Simulation summary

When MoRh5Ga4 in P4/mmm is calculated with r2SCAN+rVV10, the mean atomic volume is 13.6 Å3/atom.
When the (100) surface of MoIr2 in Pnma (9.5 Å film) is calculated with GAM, the work function is 4.71 eV.